Simulation summary

With rev-vdW-DF2, we obtain for the band of the Si-O stretch of OH bonded to Si (the 2nd highest in wavenumber of 3 such; one mode per cell) at the reacting site after the step O-SiHCl2* + H2O → O-SiHCl(OH)* + HCl (earlier: SiHCl3 binds at O-H and loses Cl as HCl) on amorphous SiO2 with 4.1 OH per nm² (1.5 nm² cell) (remark: such values missed their lab check in r2SCAN+rVV10; one small patch, and a learned potential made the glass; the product may have lower forms) a harmonic vibrational wavenumber ν̃ of 959 1/cm.